Simulation summary

| Compound | Case | Theory | Remark | Total energy with respect to the Fm-3m structure [meV atom⁻¹] |
|---|---|---|---|---|
| delta-tripotassium hexafluoroaluminate | started as Immm | WC | doubtful: it includes the strain energy of another functional's geometry | 0.05 |